DFT results

Formula & Symmetry & Functional & Calculated electronic band gap [eV] \\
\hline
RbTiF4 & Cmcm & HSE06 hybrid DFT & 3.45 \\
CsRe(CN)₃ & Fm-3m & HSE06 hybrid DFT & 0.00 \\
AlPd$_{8}$Ge$_{2}$ & Immm, No. 71 & r2SCAN meta-GGA & 0.00 \\
IrSi$_{4}$P$_{4}$ & P1, No. 1 & r2SCAN meta-GGA & 0.00 \\